First-principles data

Q: What does r2SCAN-D4//PBE0-D3(BJ) give for the gas-phase reaction Ta(CH3O)5 → Ta(CH3O)3(HCHO) + CH3OH (remark: not checked against measurements)?
A: The enthalpy of reaction at 298 K is 190.9 kJ/mol.

Task: estimate the PBE0-D3(BJ)//ωB97X-D3(BJ) result for the gas-phase silylation Ti(N(CH3)2)3Cp + Si2H6 → Ti(N(CH3)2)2(SiH3)Cp + SiH3N(CH3)2 (remark: not checked against measurements).
Answer: ΔH_rxn at 298 K 9.4 kJ/mol

Q: What does CCSD(T)//ωB97X-D3(BJ) give for the gas-phase ligand exchange AlH(CH3)2 + BH3 → AlH2(CH3) + BH2CH3 (remark: not checked against measurements)?
A: The ΔH_rxn at 298 K is -8.8 kJ/mol.

Q: What does CCSD(T)//PBE0-D3(BJ) give for the gas-phase reaction WF5 + NH3 → WF4(NH2) + HF (remark: not checked against measurements)?
A: The enthalpy of reaction at 298 K is -28.3 kJ/mol.

Task: estimate the PW6B95-D3(BJ)//ωB97X-D3(BJ) result for the gas-phase reaction Ru(cyclo[CHCHCHCHN])(EtCp) + SiF(OSiH3)3 → Ru(EtCp)F + Si(OSiH3)3(cyclo[NCHCHCHCH]) (second reactant: a molecular model of a fluoride; surface modeled: silica) (remark: not checked against measurements).
Answer: ΔH_rxn at 298 K 240.0 kJ/mol

Task: estimate the PBE0-D3(BJ) result for the gas-phase reaction HfCl3(NHMe) → HfHCl3 + HN=CH2 (remark: not checked against measurements).
Answer: enthalpy of reaction at 298 K 248.5 kJ/mol and reaction entropy at a temperature of 298 K and a pressure of 1 bar 150 J/(mol K)

Q: What does r2SCAN-D4//PBE0-D3(BJ) give for the gas-phase reaction Zr(OMe)4 + NH3 → Zr(NH2)(OMe)3 + MeOH (remark: not checked against measurements)?
A: The enthalpy of reaction at 298 K is 78.6 kJ/mol.

Task: estimate the r2SCAN-D4//PBE0-D3(BJ) result for the gas-phase reaction AlH2(EtCp) → AlH2 + EtCp (remark: not checked against measurements).
Answer: enthalpy of reaction at 298 K 317.5 kJ/mol

Task: estimate the optB88-vdW//PBE0-D3(BJ) result for the gas-phase reaction AlH3(N(CH3)3) → AlH2(N(CH3)3) + H (remark: not checked against measurements).
Answer: enthalpy of reaction at 298 K 362.1 kJ/mol

Task: estimate the r2SCAN-D4//PBE0-D3(BJ) result for the gas-phase reaction CF2CCHCCF → CF2CCCCF + H.
Answer: enthalpy of reaction at 298 K 308.5 kJ/mol

Q: What does ωB97M-V//PBE0-D3(BJ) give for the gas-phase reaction WOF4 → WF4 + O (remark: not checked against measurements)?
A: The enthalpy of reaction at 298 K is 666.0 kJ/mol.

Task: estimate the r2SCAN-D4//PBE0-D3(BJ) result for the gas-phase reaction WOCl4 → WCl4 + O (remark: not checked against measurements).
Answer: enthalpy of reaction at 298 K 610.4 kJ/mol

Q: What does optB88-vdW//PBE0-D3(BJ) give for the gas-phase reaction AlHBr2 → AlHBr + Br (remark: not checked against measurements)?
A: The enthalpy of reaction at 298 K is 400.0 kJ/mol.

Task: estimate the ωB97M(2)//PBE0-D3(BJ) result for the gas-phase reaction Al(CH3O)Cl2 → Al(HCHO)Cl + HCl (remark: not checked against measurements).
Answer: enthalpy of reaction at 298 K 375.8 kJ/mol

Task: estimate the r2SCAN+rVV10//PBE0-D3(BJ) result for the gas-phase reaction AlH2Cl → AlCl + H2 (remark: not checked against measurements).
Answer: enthalpy of reaction at 298 K 81.1 kJ/mol

Q: What does PBE0-D3(BJ) give for the gas-phase reaction GaH2(OtBu) → GaH + tBuOH (remark: not checked against measurements)?
A: The enthalpy of reaction at 298 K is 124.7 kJ/mol and the reaction entropy at a temperature of 298 K and a pressure of 1 bar is 144 J/(mol K).

Task: estimate the optB88-vdW//PBE0-D3(BJ) result for the gas-phase reaction SiI3N(C(CH3)(NCH(CH3)2))(CH(CH3)2) → SiI2N(C(CH3)(NCH(CH3)2))(CH(CH3)2) + I.
Answer: enthalpy of reaction at 298 K 226.0 kJ/mol

Task: estimate the ωB97M-V//PBE0-D3(BJ) result for the gas-phase reaction InH2(SH) → InH + H2S (remark: not checked against measurements).
Answer: enthalpy of reaction at 298 K 99.2 kJ/mol, Gibbs free energy change of the reaction at 298 K and 1 bar 63 kJ/mol, Gibbs free energy change of the reaction at 500 K and 1 bar 38 kJ/mol and Gibbs free energy change of the reaction at 700 K and 1 bar 15 kJ/mol

Task: estimate the r2SCAN-D4//ωB97X-D3(BJ) result for the gas-phase reaction ZrCl4 + CH3OH → Zr(CH3O)Cl3 + HCl (remark: the same calculation in ωB97M-V missed its lab check on transition metals' reaction enthalpies).
Answer: ΔH_rxn at 298 K -5.3 kJ/mol

Task: estimate the ωB97M-V//PBE0-D3(BJ) result for the gas-phase reaction ZrI4 + NH3 → ZrI3(NH2) + HI (remark: not checked against measurements).
Answer: enthalpy of reaction at 298 K 58.2 kJ/mol, Gibbs free energy change of the reaction at 298 K and 1 bar 45 kJ/mol, Gibbs free energy change of the reaction at 500 K and 1 bar 34 kJ/mol and Gibbs free energy change of the reaction at 700 K and 1 bar 23 kJ/mol

Task: estimate the ωB97M-V//PBE0-D3(BJ) result for the gas-phase reaction SiHCl3 + NH3 → SiCl3(NH2) + H2.
Answer: enthalpy of reaction at 298 K -60.1 kJ/mol, Gibbs free energy change of the reaction at 298 K and 1 bar -55 kJ/mol, Gibbs free energy change of the reaction at 500 K and 1 bar -52 kJ/mol and Gibbs free energy change of the reaction at 700 K and 1 bar -51 kJ/mol

Task: estimate the CCSD(T)//ωB97X-D3(BJ) result for the gas-phase reaction WCl5 + Si(NH2)(OSiH3)3 → W(NH2)Cl4 + SiCl(OSiH3)3 (second reactant: a molecular model of an amino group on oxide; surface modeled: silicon oxynitride) (remark: not checked against measurements; strong spin-orbit coupling is left out).
Answer: ΔH_rxn at 298 K -59.4 kJ/mol

Q: What does CCSD(T)//PBE0-D3(BJ) give for the gas-phase reaction SiH3OCH(CH3)2 → SiH2OCH(CH3)2 + H (remark: not checked against measurements)?
A: The enthalpy of reaction at 298 K is 386.4 kJ/mol.

Task: estimate the CCSD(T)//PBE0-D3(BJ) result for the gas-phase reaction SiI3OCH(CH3)2 → SiI2OCH(CH3)2 + I (remark: not checked against measurements).
Answer: enthalpy of reaction at 298 K 294.0 kJ/mol

Task: estimate the r2SCAN-D4//PBE0-D3(BJ) result for the gas-phase reaction Ti(CH3CH(CH3)O)4 → Ti(CH3CH(CH3)O)3(CH3CHO) + CH3 (remark: not checked against measurements).
Answer: enthalpy of reaction at 298 K 309.1 kJ/mol

Q: What does ωB97M(2)//PBE0-D3(BJ) give for the gas-phase reaction CFCOH → CHF + CO (remark: not checked against measurements)?
A: The enthalpy of reaction at 298 K is 43.0 kJ/mol.

Q: What does rev-vdW-DF2//PBE0-D3(BJ) give for the gas-phase reaction HN(CH3)2 → CH3NH + CH3?
A: The enthalpy of reaction at 298 K is 336.9 kJ/mol.

Task: estimate the r2SCAN-D4//ωB97X-D3(BJ) result for the reaction of Co(CH2CHCH2)(CO)3 with SiH2Cl2 to form Co(SiHCl2)(CO)3 and CH3CHCH2 in the gas phase (remark: not checked against measurements).
Answer: ΔH_rxn at 298 K 21.7 kJ/mol

Q: What does PW6B95-D3(BJ)//ωB97X-D3(BJ) give for the gas-phase ligand exchange MoH2Cp2 + BCl3 → MoHCp2Cl + BHCl2 (remark: not checked against measurements)?
A: The ΔH_rxn at 298 K is 7.7 kJ/mol.

Q: What does CCSD(T)//PBE0-D3(BJ) give for the gas-phase reaction Y(OiPr)3 → Y(OH)(OiPr)2 + propene (remark: not checked against measurements)?
A: The enthalpy of reaction at 298 K is 61.4 kJ/mol.

Q: What does optB88-vdW//PBE0-D3(BJ) give for the gas-phase reaction Sc(MeCp)3 → ScH(MeCp)2 + cyclo[C(CH2)CHCHCHCH] (remark: not checked against measurements)?
A: The enthalpy of reaction at 298 K is 214.6 kJ/mol.

Task: estimate the r2SCAN-D4//PBE0-D3(BJ) result for the gas-phase reaction Y(vinyl)3 → YH(vinyl)2 + C2H2 (remark: not checked against measurements).
Answer: enthalpy of reaction at 298 K 207.0 kJ/mol